First-principles data

When rock-salt barium oxide [Fm$\bar{3}$m, #225] is calculated with DD-r²SCANH, the calculated direct band gap is 4.180 eV. In experiments on it, the smallest direct gap is 3.98 eV (NaCl type, single crystal, 2 K, direct gap at X point). When LuSbO$_{4}$ [P2/c, #13] is calculated with PBEsol, the calculated direct band gap is 2.449 eV. When Zr$_{2}$PbGeS$_{6}$Se$_{2}$ [Cm, #8] (biaxially strained by +0.5% in the (100) plane) is calculated with HSE06+D3(BJ), the calculated direct band gap is 1.337 eV. We ran HSE06 on ScYN$_{2}$ [Pmmm, #47] and found that its calculated direct band gap is 1.009 eV. When BaSr$_{2}$Tl$_{4}$O$_{9}$ [R32, #155] is calculated with PBEsol, the calculated direct band gap is 0.308 eV. We ran HSE06 on In$_{2}$Ga$_{2}$PSb$_{3}$ [Cm, #8] (at 6 gigapascals) and found that its calculated direct band gap is 1.204 eV. We ran GW (G₀W₀@r²SCAN) on CdH$_{4}$O$_{2}$Br$_{2}$ [C2/m, #12] (in the MgH$_{4}$O$_{2}$Br$_{2}$ lattice) and found that its calculated direct band gap is 6.043 eV. We ran HSE06+D3(BJ) on IF$_{5}$ (iodine pentafluoride) [Cmc2$_{1}$, #36] and found that its calculated direct band gap is 6.661 eV.